DFT results

Q: What does RPBE give for beta-NiAl (reactions: hydrogen, pH: 0, face: (1 1 0))?
A: The limiting potential of hydrogen evolution is -0.01 V and the free energy of adsorbed H is -0.01 eV.